We ran PBEsol on Y incorporated on the Zr sublattice in ordered Hf$_{0.5}$Zr$_{0.5}$O$_2$ (Pban, No. 50) (substituted fraction x = 1/4) and found that its net magnetic moment of the simulation cell (spin only) is 0.979 Bohr magnetons and its largest atomic spin magnetic moment is 0.064 Bohr magnetons. When P incorporated on the S sublattice (site 1 of 2) in LiHS (Pmc2$_1$, No. 26) (substituted fraction x = 1/8) is calculated with PBEsol, the net magnetic moment of the simulation cell (spin only) is 1 Bohr magnetons and the largest atomic spin magnetic moment is 0.283 Bohr magnetons.